Calculated properties

[AM05] tetragonal InBSb2 (space group P-4m2): density of states N(E) averaged over approximately EF ± 0.2 eV = 0.127 states/eV per atom
[DFT-HSE06] Y3As2Bi (space group P-3m1), +1.6% biaxial strain in the (0001) plane, other dimensions held: density of states N(E) averaged over approximately EF ± 0.2 eV = 0.121 states/eV per atom, strain energy Es = 6.573 meV/atom, mean in-plane stress (negative in compression) = 2.420 GPa
[DFT-HSE06] rhombohedral Sc3C (space group R-3c): density of states N(E) averaged over approximately EF ± 0.2 eV = 1.035 states/eV per atom
[SG4] tetragonal KCo2As2 (space group I4/mmm): density of states N(E) averaged over approximately EF ± 0.2 eV = 0.445 states/eV per atom
[rVV10] hexagonal ZrSe2 (space group P63mc), cell parameters taken from TiSe2: density of states N(E) averaged over approximately EF ± 0.2 eV = 0.241 states/eV per atom
[rVV10] trigonal SnPbGe2Te6 (space group P312), (0001) plane strained biaxially by -1%: density of states N(E) averaged over approximately EF ± 0.2 eV = 0.458 states/eV per atom, strain energy Es = 1.227 meV/atom, mean in-plane stress (negative in compression) = -0.608 GPa
[DFT-HSE06] trigonal Mo2C (space group P-3m1): density of states N(E) averaged over approximately EF ± 0.2 eV = 0.394 states/eV per atom, average Fermi velocity = 7.545 10⁵ m/s
[DFT-PBEsol] tetragonal Hf4IrAu (space group P4/mmm), [001] axis strained uniaxially by +2%: density of states N(E) averaged over approximately EF ± 0.2 eV = 0.518 states/eV per atom, strain energy Es = 2.378 meV/atom, σ_uniaxial (tensile > 0) = 1.990 GPa
[DFT-r2SCAN] tetragonal Ta5NbC4 (space group P4/m), 1.5 GPa: density of states N(E) averaged over approximately EF ± 0.2 eV = 0.395 states/eV per atom
[AM05] cubic ZrRuS (space group F-43m): density of states N(E) averaged over approximately EF ± 0.2 eV = 0.090 states/eV per atom
[r2SCAN+D3(BJ)] PtSeTe (space group C2/m): density of states N(E) averaged over approximately EF ± 0.2 eV = 0.334 states/eV per atom
[LDA+SOC] trigonal ZrPt2SSe5 (space group P3m1), +2.25% [0001] uniaxial strain, lateral dimensions fixed: density of states N(E) averaged over approximately EF ± 0.2 eV = 0.142 states/eV per atom
[DFT-HSE06] tetragonal Ir4GeSi (space group P4mm): density of states N(E) averaged over approximately EF ± 0.2 eV = 0.619 states/eV per atom
[rev-vdW-DF2] Pt3TeS5 (space group Cm): density of states N(E) averaged over approximately EF ± 0.2 eV = 0.112 states/eV per atom
[HSE12s] tetragonal FeCo4Al3 (space group P4/mmm), cell parameters taken from FeCo4Ga3: density of states N(E) averaged over approximately EF ± 0.2 eV = 0.279 states/eV per atom, spin polarisation of the electronic states near the Fermi level = -35.84 %, maximum spin magnetic moment on a single atom = 3.576 μB
[DFT-HSE06] AgPdAu6 (space group I4/mmm) (remark: doubtful): density of states N(E) averaged over approximately EF ± 0.2 eV = 0.283 states/eV per atom